Simulation summary

crystal	case	method	remark	result
amorphous InGaZnO4 of low density (5.24 g/cm³)	O atom (bonded to 2 In, 1 Ga and 1 Zn; 3.06 Å from the defect) at an O vacancy holding one H (charge +1; as H on metal; the missing O was bonded to 2 In and 2 Zn; nearest metals In at 2.0 Å, Zn at 2.2 Å, In at 2.2 Å, Zn at 2.3 Å and Ga at 3.4 Å)	HSE06 on r²SCAN geometries	such values missed their lab check; a learned potential made the glass	quadrupole coupling C_Q of ¹⁷O -2.65 MHz
non-crystalline In–Ga–Zn oxide with [In]:[Ga]:[Zn] = 2:3:1	O atom (bonded to 3 In at 2.08 to 2.18 Å), defect-free, quenched sample 1	r²SCAN with semicore states	such values missed their lab check; a learned potential made the glass	quadrupole coupling C_Q of ¹⁷O -4.39 MHz
amorphous In-Ga oxide (In:Ga = 1:2)	O atom (bonded to 2 In and 1 Ga; to 3 In and 1 Ga without the defect; 2.26 Å from the defect) at an O vacancy (charge +2; the missing O was bonded to 1 In and 2 Ga; nearest metals Ga at 2.1 Å, In at 2.1 Å, Ga at 2.2 Å, Ga at 2.6 Å and Ga at 3.4 Å)	HSE06 on r²SCAN geometries	such values missed their lab check; a learned potential made the glass; includes a lasting rearrangement of the glass	quadrupole coupling C_Q of ¹⁷O 3.82 MHz
Ga₂O₃ (amorphous)	O atom (bonded to 2 Ga; 3.03 Å from the defect) at an O vacancy holding two H (charge +2; as one H on metal and a hydroxyl; the missing O was bonded to 4 Ga; nearest metals Ga at 1.8 Å, Ga at 2.1 Å, Ga at 2.2 Å, Ga at 2.4 Å and Ga at 3.3 Å)	DFT (r2SCAN)	such values missed their lab check; a learned potential made the glass	quadrupole coupling C_Q of ¹⁷O -5.52 MHz; field-gradient asymmetry η 0.71
non-crystalline In–Ga–Zn oxide with [In]:[Ga]:[Zn] = 1:3:6	O atom (bonded to 1 In and 3 Zn; 3.12 Å from the defect) at an O vacancy holding one H (charge -1; as H on metal; the missing O was bonded to 1 Ga and 3 Zn; nearest metals Zn at 1.4 Å, Zn at 1.4 Å, Zn at 1.6 Å, Zn at 3.4 Å and Zn at 3.4 Å)	DFT (r2SCAN)	such values missed their lab check; a learned potential made the glass; metals trap two of the electrons, and in HSE06 such forms are almost never as stable as charge +1	quadrupole coupling C_Q of ¹⁷O 2.28 MHz; field-gradient asymmetry η 0.42
indium zinc oxide (amorphous, 1 In per 3 Zn)	O atom (bonded to 1 In and 3 Zn; 3.15 Å from the defect) at interstitial H (charge -1; as H on metal; nearest metals Zn at 1.7 Å, Zn at 1.7 Å, In at 2.6 Å, Zn at 2.8 Å and Zn at 3.0 Å)	LAK on r²SCAN geometries	such values missed their lab check; a learned potential made the glass; usually not the lowest form at this charge; includes a lasting rearrangement of the glass	quadrupole coupling C_Q of ¹⁷O -1.83 MHz
non-crystalline In–Ga–Zn oxide with [In]:[Ga]:[Zn] = 2:1:2	O atom (bonded to 2 In and 1 Zn; 3.91 Å from the defect) at interstitial H (charge +1; as a hydroxyl; nearest metals In at 2.5 Å, Zn at 2.7 Å, In at 2.8 Å, Ga at 2.9 Å and In at 3.1 Å)	LAK on r²SCAN geometries	such values missed their lab check; a learned potential made the glass	quadrupole coupling C_Q of ¹⁷O 2.97 MHz
non-crystalline In–Ga–Zn oxide with [In]:[Ga]:[Zn] = 2:1:1	O atom (neighbours Ga at 1.85 Å (which has 4 O), Zn at 1.95 Å (4 O), Zn at 2.05 Å (5 O), Zn at 2.07 Å (4 O); 2.57 Å from the defect) at interstitial H (charge -1; as H on metal; nearest metals Zn at 1.7 Å, Zn at 1.8 Å, In at 2.1 Å, In at 3.1 Å and In at 3.3 Å)	HSE06 on r²SCAN geometries	such values missed their lab check; a learned potential made the glass; usually not the lowest form at this charge; the sign means little, as η is near 1	quadrupole coupling C_Q of ¹⁷O -2.55 MHz; field-gradient asymmetry η 0.90
indium zinc oxide (amorphous, 1 In per 1 Zn)	O atom (bonded to 2 In and 1 Zn; 3.60 Å from the defect) at an O vacancy (charge 0; the missing O was bonded to 3 In; nearest metals In at 1.8 Å, In at 1.9 Å, In at 2.7 Å, Zn at 3.0 Å and Zn at 3.3 Å)	LAK on r²SCAN geometries	such values missed their lab check; a learned potential made the glass	quadrupole coupling C_Q of ¹⁷O 4.08 MHz
amorphous In-Ga oxide (In:Ga = 1:5)	O atom (bonded to 3 Ga at 1.85 to 1.92 Å), defect-free, quenched sample 2	r²SCAN with semicore states	such values missed their lab check; a learned potential made the glass	quadrupole coupling C_Q of ¹⁷O 4.03 MHz
gallium zinc oxide (amorphous, 1 Ga per 2 Zn)	O atom (bonded to 1 Ga and 3 Zn; 2.78 Å from the defect) at interstitial H (charge -1; as a hydroxyl; nearest metals Zn at 2.4 Å, Ga at 2.4 Å, Zn at 2.4 Å, Zn at 2.7 Å and Zn at 2.7 Å)	DFT (r2SCAN)	such values missed their lab check; a learned potential made the glass; metals trap two of the electrons, and in HSE06 such forms are almost never as stable as charge +1	quadrupole coupling C_Q of ¹⁷O 3.31 MHz; field-gradient asymmetry η 0.74
amorphous In-Ga-Zn oxide (In:Ga:Zn = 2:1:3)	O atom (bonded to 1 In and 3 Zn at 1.94 to 2.13 Å), defect-free, quenched sample 2	LAK on r²SCAN geometries	such values missed their lab check; a learned potential made the glass	quadrupole coupling C_Q of ¹⁷O 1.61 MHz